DFT results

TiFeP (titanium iron phosphide) (P$\bar{6}$2m) | r²SCAN | maximum sphere-projected spin moment: 1.93 μB
Fe$_{2}$CeGeO$_{6}$ (C2/m) | r²SCAN+U | maximum sphere-projected spin moment: 3.29 μB
Hf$_{2}$Cr$_{3}$Al intermetallic (R$\bar{3}$m) | r²SCAN | maximum sphere-projected spin moment: 2.69 μB
Na4Pt3RhO8 (C2/m) | r²SCAN | maximum sphere-projected spin moment: 0.40 μB
Co$_{12}$P$_{7}$ (cobalt phosphide) (P$\bar{6}$) | r²SCAN | maximum sphere-projected spin moment: 1.11 μB
CaRuP$_{2}$O$_{8}$ (C2/m) | r²SCAN | maximum sphere-projected spin moment: 1.09 μB
V$_{2}$RhPt$_{3}$ intermetallic (Pmm2) | r²SCAN | maximum sphere-projected spin moment: 1.07 μB
ScMg$_{4}$Ag intermetallic (P4/mmm) | r²SCAN | maximum sphere-projected spin moment: 0.39 μB